Computed values

Si1 Y1 in Cmcm, 0.2 at% Si above stoichiometry by r2SCAN + transition-state theory with r2SCAN vibrations (remark: this method missed its lab check on diffusion in compounds; a lower path may exist) => Arrhenius activation energy at 300 °C of the net-transport (not tracer) diffusivity of Si (along c) 2.03 eV, log10 of the net-transport (not tracer) diffusivity of Si in cm²/s at 100 °C (along c) -33.2, log10 of the net-transport (not tracer) diffusivity of Si in cm²/s at 300 °C (along c) -23.7, log10 of the net-transport (not tracer) diffusivity of Si in cm²/s at 400 °C (along c) -21.0, prefactor of the net-transport (not tracer) diffusivity of Si (along c) 1e-06 cm²/s, activation volume of the net-transport (not tracer) diffusivity of Si (along c) 1.12 atomic volumes
ScSi in Cmcm, 0.2 at.% excess Si by RPBE + transition-state theory with r2SCAN vibrations (remark: the same calculation in r2SCAN missed its lab check on diffusion in compounds; a lower path may exist) => Arrhenius activation energy at 300 °C of the net-transport (not tracer) diffusivity of Si (along a) 2.00 eV, log10 of the net-transport (not tracer) diffusivity of Si in cm²/s at 100 °C (along a) -33.1, log10 of the net-transport (not tracer) diffusivity of Si in cm²/s at 300 °C (along a) -23.6, log10 of the net-transport (not tracer) diffusivity of Si in cm²/s at 400 °C (along a) -21.0